Simulation summary

## an adlayer of PhEt on Ru(0001), 1.59 nm² cell, PhEt: ethylbenzene
rev-vdW-DF2 results
remark: not checked against measurements
integral adsorption energy per adsorbate at 0.6 nm⁻² (negative if bound): -2.64 eV
integral adsorption energy per adsorbate at 1.3 nm⁻² (negative if bound): -2.50 eV
integral adsorption energy per adsorbate at 1.9 nm⁻² (negative if bound): -2.37 eV
integral adsorption energy per adsorbate at 2.5 nm⁻² (negative if bound): -2.10 eV